Simulation summary

Task: estimate the DD-PBE0 on HSE06 geometries result for the $\mathrm{In_{Sn}}$-$\mathrm{In_{Sn}}$ complex in tetragonal rutile tin(IV) oxide (charge +1, spin 3/2, about C1 symmetry, nucleus: Sn with 6 O at 2.01 to 2.17 Å, 3.79 Å from the atom with the most spin) (remark: a lower, rearranged state exists; a state with opposed spins is lower; the ground state is unsure; the isotropic part lacks core polarization).
Answer: isotropic ¹¹⁹Sn hyperfine coupling a 37.4 MHz and axial ¹¹⁹Sn hyperfine coupling b (A∥ = a + 2b) 1.82 MHz

Task: estimate the r²SCAN result for the $\mathrm{Lu_{Hf}}$-$\mathrm{F_{O}}$ complex in monoclinic hafnium(IV) oxide (P2$_1$/c) (ground-state configuration in each charge state) (remark: the supercell may bias an open shell's anisotropy; not checked against measurements).
Answer: slope of the formation energy with tensile biaxial strain in the (001) plane (charge -1, Fermi level at the valence band top) -113 meV/% and slope of the formation energy with tensile strain under uniaxial stress along [100] (charge -1, Fermi level at the valence band top) -96 meV/%

Task: estimate the r²SCAN+rVV10//rev-vdW-DF2 result for the reaction SiH3CH3* → CH3* + SiH3* on Co/Si-terminated CoSi(100) precovered with 3.4 CO per nm² (1.17 nm² cell) (remark: the same calculation in rev-vdW-DF2 missed its lab check on clean surfaces' barriers; the clean surface was searched harder than the layer; the slab's lower magnetic state isn't used; the clean surface's value is doubtful).
Answer: energy of the transition state less that on the clean surface, both relative to the gas -0.01 eV

Q: What does RPBE give for boundary diffusion of the substitutional-Ru/Al-site-vacancy pair along the Σ3 (111) symmetric tilt boundary with [1$\bar{1}$0] tilt axis in CsCl-type RhAl (remark: not checked against measurements; the defect's lowest form includes an antisite, and might come apart; a path might leave an antisite behind; not relaxed in its magnetic state; a lower path may exist)?
A: The migration barrier (along [1-10]) is 1.87 eV, the migration barrier (along [11-2]) is 1.87 eV, the migration barrier in the easiest direction minus the bulk's is -1.09 eV and the migration barrier in the easiest direction minus the bulk's, plus the segregation energy is -2.43 eV.

Task: estimate the DD-PBE0 on r²SCAN geometries result for an extra Y atom in phosphosilicate glass with one P to eight Si (charge +2, Fermi level at mid-gap, mean over cells' lowest sites) (remark: not checked against measurements; the glass is a bond-switching model; charge or spin leaves the guest in some cells).
Answer: solution energy (against a free Y atom) -6.11 eV

Q: What does RPBE on rescaled r²SCAN geometries give for a free-standing (100) nanofilm (thickness 2.25 nm) of hafnium(III) nitride (HfN) (Fm$\bar{3}$m) (10-layer slab at 300 K, current in the [001] direction) (remark: not checked against measurements)?
A: The ballistic conductance per width is 27.2 G₀/nm, the ballistic conductance per cross-sectional area is 0.926 ×10¹⁵ S/m², the ratio to the bulk's ballistic conductance per area is 0.889 and the ratio to the bulk's conductivity (at the same constant relaxation time) is 0.789.

Q: What does RPBE on rescaled rev-vdW-DF2 geometries give for a single In-for-Si substitution in the surface plane of Ti$_5$Si$_3$(0001) with mixed Si/Ti termination (In displaced from the lattice site after relaxation) (remark: the same calculation in rev-vdW-DF2 missed its lab check on pure metals)?
A: The substitution energy (In taken from gaseous InH3 minus 3/2 H2, Si returned to solid Si) is -0.56 eV.

Task: estimate the transition-state theory on PBEsol result for an isolated Sb adatom on Pd(100) (remark: the same calculation in r2SCAN+rVV10 missed its lab check on barriers).
Answer: rate per path of hopping in the easiest direction (25 °C) 3.8e-09 s⁻¹, rate per path of hopping in the easiest direction (100 °C) 6.1e-05 s⁻¹, rate per path of hopping in the easiest direction (250 °C) 3.8 s⁻¹ and rate per path of hopping in the easiest direction (400 °C) 1700 s⁻¹

Q: What does r²SCAN on HSE06 geometries give for the $\mathrm{N_{O}}$-$\mathrm{Ga_{Hf}}$ complex in ordered Hf$_{0.5}$Zr$_{0.5}$O$_2$ (Pc) (polar orthorhombic phase, Hf and Zr in alternate (001) planes, charge +3, spin 1/2, on the O site with 1 Hf and 2 Zr at a mean 2.11 Å, about C1 symmetry, nucleus: O with 2 Zr at 2.05 to 2.17 Å and 1 Hf at 2.12 Å, 3.92 Å from the atom with the most spin)?
A: The quadrupole coupling eQVzz/h of ¹⁷O is 1.98 MHz and the net spin on the atom (in its Voronoi cell) is 0.006 electrons.

Task: estimate the RPBE//r²SCAN+rVV10 result for the reaction Cu* + NH3(g) → Cu(NH3)* at a top Cu atom (originally bonded to 3 Cl) on CuCl surface with (110) orientation (1.60 nm² supercell) (remark: not checked against measurements; the whole slab distorted, so it may not be the real surface).
Answer: reaction energy of the ligand's uptake -0.49 eV

Task: estimate the rev-vdW-DF2 result for a single sodium atom on the ruthenium (0001) surface covered by a full monolayer of hydrogen at fcc hollow sites (remark: the same calculation in r2SCAN+rVV10 missed its lab check on barriers).
Answer: hopping diffusion barrier in the easiest direction 0.102 eV

Q: What does r²SCAN+rVV10 give for O-deficient orthorhombic Pca2_1 Hf$_{0.5}$Zr$_{0.5}$O$_2$ with uncompensated vacancies on 1.56% of the O sites ((111) film, +2% biaxial strain, Hf$_{16}$Zr$_{16}$O$_{63}$ SQS cell, homogeneous polarization switching with polar and spacer layers interchanged) (remark: another path to the same state is lower)?
A: The volume per cation site (at the transition state) is 35.68 Å³ and the calculated band gap (at the transition state) is 1.7 eV.